r2SCAN+rVV10 shifted to the HSE06 gap predicts that Fr2NaGdI6 (Fm-3m) has a lowest photon energy with direct absorption coefficient α_dir ≥ 10 μm⁻¹ of 5.01 eV, an optical absorption coefficient for vertical transitions at a wavelength of 589 nm of 0.00 per μm and an ideal solar cell efficiency η (thickness L = 0.5 μm, direct absorption) of 0.0 %.
r2SCAN meta-GGA gives Zr2VNi (No. 123) a distance between the nearest zirconium and nickel atoms of 2.80 Å and a distance between the nearest zirconium and vanadium atoms of 2.88 Å.
r2SCAN meta-GGA predicts that YScAg6 (No. 12) has a principal component of the electric field gradient at the yttrium site of 4.20 ×10²¹ V/m², an electric field gradient asymmetry η at the yttrium nucleus of 0.23, a principal component of the electric field gradient at the scandium site of 1.64 ×10²¹ V/m², an electric field gradient asymmetry η at the scandium nucleus of 0.50, a Sc quadrupolar coupling magnitude of 8.71 MHz and a highest pure quadrupole resonance frequency of scandium of 1.82 MHz.
r2SCAN meta-GGA predicts that Y6P3Se2S (No. 12) has a R(450 nm) of 23 %, a R(550 nm) of 14 %, a R(633 nm) of 6 % and a R(650 nm) of 7 %.